indium gallium phosphide (In4Ga3P7) (R3m, rhombohedral), Si_{P} defect (site 7 of 7), substituted fraction x = 1/21 by r2SCAN meta-GGA => unit-cell edge length a 4.032 Å, c-axis lattice parameter 69.90 Å, ⟨d⟩ from the doped site to its 4 NNs 2.534 Å, per-atom volume change ΔV/V_0 0.258 %
tin zirconium fluoride (Sn2ZrF8) (C2/m, monoclinic) by rVV10 => unit-cell edge length a 10.37 Å, b lattice parameter 7.701 Å, c-axis lattice parameter 4.976 Å, density ρ 4.230 g/cm³, avg. NN distance r_NN 2.102 Å, lattice angle β of the conventional cell 108.3 deg
Zr3GeO8 (I-42m, tetragonal), Mg_{Ge} defect, substituted fraction x = 1/4 by r2SCAN meta-GGA => unit-cell edge length a 5.052 Å, c-axis lattice parameter 10.39 Å, ⟨d⟩ from the doped site to its 4 NNs 1.976 Å, per-atom volume change ΔV/V_0 0.507 %
Y2RuNi3Ga4 (P-4m2), Zn substituting for Ga (site 2 of 3), 1 in 16 by r2SCAN meta-GGA => unit-cell edge length a 4.132 Å, c-axis lattice parameter 9.599 Å, ⟨d⟩ from the doped site to its 4 NNs 2.406 Å, per-atom volume change ΔV/V_0 -0.024 %
SbGaTe3 (P21/m) by HSE06+D3 => unit-cell edge length a 6.831 Å, b lattice parameter 4.229 Å, c-axis lattice parameter 11.79 Å, density ρ 5.673 g/cm³, avg. NN distance r_NN 2.659 Å, lattice angle β of the conventional cell 99.32 deg
Cd3Hg3SeTe5 (P3m1, trigonal) by r2SCAN meta-GGA => unit-cell edge length a 4.595 Å, c-axis lattice parameter 22.62 Å
intermetallic CuMn2Sn2 (Pmma, orthorhombic), Al_{Sn} defect (6-fold site), x_Al = 12.5% by r2SCAN meta-GGA => unit-cell edge length a 5.372 Å, b lattice parameter 4.294 Å, c-axis lattice parameter 7.568 Å, ⟨d⟩ from the doped site to its 6 NNs 2.657 Å, per-atom volume change ΔV/V_0 -1.659 %
intermetallic Ta6NbCo6 (R-3m, rhombohedral) by GGA-PBEsol => unit-cell edge length a 4.901 Å, c-axis lattice parameter 25.96 Å, density ρ 14.13 g/cm³, avg. NN distance r_NN 2.528 Å, shortest interatomic distance d_min 2.397 Å
HgZn4S2Te3 (R3m, rhombohedral) by r2SCAN meta-GGA => unit-cell edge length a 4.178 Å, c-axis lattice parameter 51.74 Å
ScZrGe (P4/nmm) by r2SCAN meta-GGA => unit-cell edge length a 4.071 Å, c-axis lattice parameter 7.552 Å, density ρ 5.541 g/cm³, avg. NN distance r_NN 2.836 Å, shortest interatomic distance d_min 2.814 Å
InAlAsSb (P-4m2, tetragonal) by r2SCAN meta-GGA => unit-cell edge length a 4.329 Å, c-axis lattice parameter 12.27 Å
magnesium cadmium zinc telluride (MgCdZn2Te4) (Amm2, orthorhombic), In_{Zn} defect, substituted fraction x = 1/8 by r2SCAN meta-GGA => unit-cell edge length a 4.499 Å, b lattice parameter 8.963 Å, c-axis lattice parameter 12.79 Å, ⟨d⟩ from the doped site to its 4 NNs 2.942 Å, per-atom volume change ΔV/V_0 2.439 %
rubidium fluoride (RbF2) (I4/mmm, tetragonal) by r2SCAN meta-GGA => unit-cell edge length a 3.894 Å, c-axis lattice parameter 7.400 Å, density ρ 3.655 g/cm³, avg. NN distance r_NN 2.218 Å, average distance between Rb and its 2 nearest neighbours 2.716 Å
elemental rhodium (Rh) (Fm-3m, cubic) by r2SCAN meta-GGA => unit-cell edge length a 3.805 Å; vs experiment: a = 3.803 Å (296 K, X-ray diffraction)
Ba5Se4Te (I4/m, tetragonal) by HSE06 hybrid DFT => unit-cell edge length a 10.61 Å, c-axis lattice parameter 6.729 Å, density ρ 4.955 g/cm³, avg. NN distance r_NN 3.289 Å, average distance between Se and its 6 nearest neighbours 3.342 Å
cesium manganese oxide (Cs3MnO3) (P1, triclinic) by HSE06 hybrid DFT => unit-cell edge length a 6.943 Å, b lattice parameter 7.415 Å, c-axis lattice parameter 7.507 Å